DFT results

## B4 ZnO, Sn_Zn center, charge +1, spin 1/2, about C3v symmetry, nucleus: O with 4 Zn at 1.95 to 1.97 Å, 4.99 Å from the atom with the most spin, mean of 3 alike
HSE results
remark: probably depends on the cell's size
principal ¹⁷O hyperfine value (smallest in size): -11.6 MHz
principal ¹⁷O hyperfine value (middle in size): -11.6 MHz
principal ¹⁷O hyperfine value (largest in size): -13.2 MHz
core-polarization part of the isotropic ¹⁷O hyperfine coupling: 0.18 MHz

## (110) face of silicon capped with hydrogen atoms, neutral Te atom on Si's site, 1.25 nm² surface cell
r²SCAN+rVV10 results
remark: includes a rearrangement of the surface
mean length of the Te atom's bonds to the host (in the second atomic layer): 2.60 Å

## BN (space group F-43m), interstitial Li at the coherent twin boundary on (111), a rotation twin, charge +1
PBEsol on r²SCAN geometries results
remark: not checked against measurements
segregation energy (on the lowest site in the fault, negative if bound, from the side of the polar fault on which the guest's energy is lower): -0.635 eV

## Al(CH3)3Cl(a) + Rh(PF3)2(a) → Rh(CH3)(PF3)2(a) + Al(CH3)2Cl(a) on a Rh(111) surface
r²SCAN+rVV10//rev-vdW-DF2 results
remark: this method puts whole depositions too far uphill; a pose with a barely broken bond is lower; the slab's lower magnetic state isn't used
reaction energy (each species adsorbed separately): -1.54 eV

## potassium–copper neutral-atom pair in isolation, lowest electronic state found, unrestricted calculation
scalar-relativistic r²SCAN results
net number of unpaired spins (0.5 Å apart): 2
net number of unpaired spins (0.6 Å apart): 2
net number of unpaired spins (0.7 Å apart): 0.00
net number of unpaired spins (0.8 Å apart): 0.00
net number of unpaired spins (0.9 Å apart): 0.00
net number of unpaired spins (1 Å apart): 0.00

## an isolated pair of neutral Br and Ta atoms, lowest electronic state found, head-on collision, by centre-of-mass energy
scalar-relativistic r²SCAN results
remark: not checked against measurements
distance of closest approach (at 300 eV): 0.915 Å
distance of closest approach (at 1000 eV): 0.677 Å
distance of closest approach (at 3000 eV): 0.501 Å

## SiO2 on Si(001), Si atom (bonded to 1 N at 1.72 Å and 3 Si at 2.34 to 2.42 Å; bonded to the added N; 0.7 Å into the Si from the interface) at a Si dangling bond (backed by three Si, a model of the Pb1 centre) with added NH2 (charge 0; 0.6 Å into the amorphous SiO2 from the interface) in a stack
HSE results
remark: one small model of the interface
intrinsic-atomic-orbital (IAO) charge of Si (ground state): 0.39 e

## SiO2 (amorphous), one NO molecule
transition-state theory on PBE0-D3(BJ) on r²SCAN+rVV10 geometries results
remark: not checked against measurements; a learned potential made the glass; the search can miss sites where the gas takes an electron or reacts; uncertain by an order of magnitude or more; a real film may be far more permeable
log10 of the permeability in mol/(m s Pa) (dilute gas, 25 °C, median over 5 cells): -27.8
log10 of the permeability in mol/(m s Pa) (dilute gas, 200 °C, median over 5 cells): -23.2
log10 of the permeability in mol/(m s Pa) (dilute gas, 400 °C, median over 5 cells): -20.8
log10 of the permeability in mol/(m s Pa) (dilute gas, 900 °C, median over 5 cells): -18.3

## hydroxylated α-Al2O3(0001) slab carrying 15.3 bridging OH groups per square nanometer of surface, surface O atom (bonded to 2 Al, and to Hf of the adsorbate; accepting an H bond from O; 0.1 Å above the adsorbate-free surface's top heavy atom; one of 2 alike) beside the adsorbed product of the step O-H* + O-Hf(OH)3* → (O)2Hf(OH)2* + H2O (earlier: HfCl4 binds at O-H and loses Cl as HCl, then H2O replaces the grafted group's Cl with OH, releasing HCl (three times)), at a coverage of 0.73/nm²
r²SCAN on r²SCAN+rVV10 geometries results
remark: the product may have lower forms
Bader charge of O (ground state): -1.46 e
Bader charge of O (with the core hole, counting its charge): -0.85 e
range of the initial-state O 1s shifts over the like atoms (highest less lowest): 0.06 eV

## gas-phase dissociative ionization e⁻ + SiCl2(OiPr) → SiCl(OiPr)⁺ + Cl + 2 e⁻
B2GP-PLYP-D3(BJ)//ωB97X-D3(BJ) results
remark: not checked against measurements
thermochemical threshold energy at 0 K: 11.47 eV

## the gas-phase dissociative electron attachment e⁻ + VO(NH2)3 → VO(NH2)2 + NH2⁻
ωB97M-V//ωB97X-D3(BJ) results
remark: not checked against measurements; unsure, as CCSD(T) disagrees
thermochemical threshold energy at 0 K: 2.24 eV

## vacuum-separated HfO2 (100) slab containing 6 cation planes and constructed from the antipolar orthorhombic structure (space group Pbca), indices for (a, b, c) = (10.0, 5.2, 5.0) Å, 2 HF(ads) per 26 Å² on each side
r²SCAN+rVV10 results
remark: not checked against measurements; sensitive to the arrangement of H; the k-mesh can miss a band edge
ionisation energy (mean of both faces): 8.13 eV
electron affinity (mean of both faces): 3.07 eV
calculated band gap (counting any surface states): 5.06 eV

## monoclinic Ga2O3, Te_O center, 3-fold Ga-coordinated O site, mean distance 1.91 Å, total magnetic moment 0 μB for q = +4 and 1 μB for q = +3
HISS results
remark: the same atoms are lower as another defect; a lower electronic state was found; one charge is never the lowest (negative U); an unsure charge correction; the host also self-traps holes; such values missed their lab check
vertical emission energy if radiative (hole capture at charge +3): 0.44 eV

## Al7ScN8 (space group Cm), P_N center, ordered compound, not a random alloy, Wyckoff site 2a, 4 × Al at d_avg = 1.94 Å
DD-RSH-CAM results
emission width at 300 K (electron capture at charge +1): 0.61 eV

## the reaction BI* → B* + I* on Mo(110)
rev-vdW-DF2 results
remark: not checked against measurements
reaction energy (each species adsorbed separately): -0.98 eV

## the aqueous reaction NH2OH + GeH2(GeH3)2 → GeH(GeH3)2(ONH2) + H2, undissociated molecules at 1 mol/L in pure water, no explicit solvent
ωB97M-V/SMD//B3LYP-D4 results
remark: checked against only a few measurements
Gibbs energy of reaction at 25 °C: 9.4 kJ/mol
electronic energy of reaction: 14.1 kJ/mol

## cleavage of the Si-N bond in Si(NH2)2F-NHSiH3 (a Si3N4 model cluster) by aqueous F⁻, 1 further explicit water, etchant at 1 mol/L, associative path
LC-ωPBE-D3(BJ)/SMD//B3LYP-D4 results
remark: this method missed its lab check; with so few waters the separated reactants lie too high, so the etchant seems too reactive
Gibbs energy of the reactant complex relative to the separated reactants (25 °C): 16.1 kJ/mol
Gibbs energy of the first transition state relative to the separated reactants (Si-F forms, 25 °C): 32.4 kJ/mol
Gibbs energy of the intermediate relative to the separated reactants (adduct, 25 °C): -17.8 kJ/mol
Gibbs energy of the second transition state relative to the separated reactants (Si-N breaks and H transfer, 25 °C): 74.1 kJ/mol
Gibbs energy of the product complex relative to the separated reactants (25 °C): -33.0 kJ/mol

## O_i in a-InGaZnO4, at a site where it rests at charge 0 as a peroxide ion, with O bonded to Ga at 1.85 Å, In at 2.28 Å, In at 2.29 Å, and O bonded to Zn at 1.96 Å, In at 2.22 Å
HSE results
remark: a learned potential made the glass; not checked against measurements, and a related check on crystals missed; a single hole may be bound too weakly; one site in one model
effective correlation energy U: -0.91 eV

## gas-phase reaction Mo(EtCp)(CO)2(NO) + H2 → MoH(CO)2(NO) + EtCpH
CCSD(T)//PBE0-D3(BJ) results
remark: not checked against measurements
reaction enthalpy at 298 K: 322.8 kJ/mol

## formation of cyclo[C(CHCH2)CHCHCHCH]* and H* from cyclo[C(CHCH3)CHCHCHCH]* on the Ru(10-11) facet
rev-vdW-DF2 results
C-H distance in the transition state (breaking bond): 1.48 Å
magnitude of the transition state's imaginary frequency (rigid slab): 881 cm-1
net Bader charge on the adsorbate in the transition state: -0.61 e
zero-point correction to the forward barrier: -0.13 eV

## uncovered W(110) substrate, one impact of a neutral 25 eV Ar atom, incident along the normal, on a line that passes 0.87 Å from W at the top and 0.84 Å from W 2.1 Å below the top, slab at 0 K, at the moment of the greatest force on the projectile
r²SCAN+rVV10 on r²SCAN geometries results
remark: not checked against measurements; one trajectory, not a mean
potential energy (relative to the slab at rest and the projectile far away): 16.35 eV

## an isolated pair of neutral Ir and Pt atoms, lowest electronic state found, relative to the separate atoms
scalar-relativistic CCSD(T) results
remark: not checked against measurements
interaction energy (0.45 Å apart): 7868.8 eV
interaction energy (1 Å apart): 318.9 eV

## the gas-phase dissociative ionization e⁻ + α-terpinene → C7H9⁺ (SMILES CC1=CC=[C]CC1) + iPr + 2 e⁻, parent molecule: 1-isopropyl-4-methyl-1,3-cyclohexadiene
B2GP-PLYP-D3(BJ)//ωB97X-D3(BJ) results
remark: this method's mean absolute error is over its lab check's limit; a ground state's spin is unsure
thermochemical threshold energy at 0 K: 11.61 eV

## gas-phase NCO⁺ formation via e⁻ + SiF2(NCO) → SiF2 + NCO⁺ + 2e⁻
PBE0-D3(BJ)//ωB97X-D3(BJ) results
remark: not checked against measurements
thermochemical threshold energy at 0 K: 14.86 eV

## Al2NiY (space group Cmcm), structure optimized with r2SCAN, axes chosen so that b > c > a
r²SCAN+SOC results
ballistic conductance per area (across the (111) plane): 0.483 ×10¹⁵ S/m²

## SiI3OC(CH3)(CHC(CH3)(O))* → acac* + SiI3* on the Si-terminated CoSi2(111) surface, acac: acetylacetonate
harmonic transition-state theory on optB88-vdW//rev-vdW-DF2 results
remark: the same calculation in rev-vdW-DF2 missed its lab check on barriers; a lower, chelated state may have been missed; only an estimate, as no saddle converged
log10 of the forward rate constant in s⁻¹ (200 °C): 6.6
log10 of the forward rate constant in s⁻¹ (300 °C): 7.9
log10 of the forward rate constant in s⁻¹ (400 °C): 8.8

## Cl at the coincidence interface of Rh(111) with β-Si3N4(0001), substituting for Rh 0.7 Å from the interface plane, one solute atom per 1.56 nm², matched at 25:3 surface cells, rotated by 30°, Si3N4 strained by 2% and 2%
r²SCAN results
remark: not checked against measurements; an idealized interface, with no sites tried inside the Si3N4
segregation energy from a substitutional site in bulk Rh (negative if bound): -1.31 eV

## gaseous SiMeBr3, name: tribromo(methyl)silane
ωB97M-V without VV10//ωB97X-D3(BJ) results
remark: not checked against measurements
mean static electronic polarizability: 15.0 Å³

## amorphous In-Ga-Zn-O (In:Ga:Zn = 1:3:2), O atom (bonded to 2 Ga and 1 Zn at 1.83 to 1.96 Å) (the higher in coupling of 2 such), quenched, defect-free, sample ID 7
r²SCAN with semicore states results
remark: such values missed their lab check; a learned potential made the glass
quadrupole coupling C_Q of ¹⁷O: 5.12 MHz

## gaseous Hf(MeCp)Me(OMe)⁻, singlet, anion of: methoxo(methyl)(methylcyclopentadienyl)hafnium
ωB97X-D3(BJ) results
remark: more diffuse functions might bind the anion more
zero-point energy: 5.029 eV

## atomic C on the Al/Sc-terminated Al3Sc(111) surface, 1.1 C atoms/nm², most stable site
RPBE on rescaled rev-vdW-DF2 geometries results
remark: the same calculation in rev-vdW-DF2 missed its lab check on pure metals
adsorption energy (C taken from gaseous CH4 minus 2 H2, negative if exothermic): 2.24 eV

## aqueous-phase reaction between H3PO4 and SiH3(NHSiH3) forming SiH3(NH2) and P(O)(OH)2(OSiH3), in pure water, 1 M undissociated molecules, continuum solvation only
ωB97M-V/C-PCM//B3LYP-D4 results
remark: checked against only a few measurements
Gibbs energy of reaction at 25 °C: -30.6 kJ/mol